DFT-r2SCAN gives Mg4In2Ga5 (space group P2/m) an enthalpy of formation of -0.09 eV atom⁻¹.
r²SCAN+U predicts that AgCuPdF6 (space group P42nm) has an enthalpy of formation of -1.52 eV atom⁻¹.
DFT-r2SCAN gives InRh4S8 (space group F-43m) an enthalpy of formation of -0.59 eV atom⁻¹.
DFT-r2SCAN gives Mg3CuAu12 (space group P4/mmm) an enthalpy of formation of -0.30 eV atom⁻¹.
DFT-r2SCAN predicts that CsAsIF3 (space group C2/m) has an enthalpy of formation of -2.16 eV atom⁻¹.
DFT-r2SCAN gives Co2PdPt6 (space group C2/m) an enthalpy of formation of -0.09 eV atom⁻¹.
r²SCAN+rVV10 gives C15H24N2O4 (space group P1) an enthalpy of formation of -0.33 eV atom⁻¹.
r²SCAN+rVV10 predicts that PmCl3 (space group P63/mmc) has an enthalpy of formation of -2.56 eV atom⁻¹.